{"formula": "monoclinic Sc₆BSe₅", "sg": "C2/m", "xc": "r2SCAN+D3(BJ)-ATM", "average DOS within approximately ±0.4 eV of the Fermi level [states/eV per atom]": 0.426}